compound & theory & remark & excess energy of Bi on a substitutional site over the most favorable Bi configuration there [eV] & relative energy of the substitutional Bi–vacancy pair on Rh sites, referenced to the most stable Bi state there [eV] \\
\hline
bulk diffusion of Bi in fcc Rh & r2SCAN & this method missed its lab check & 0.00 & 1.20 \\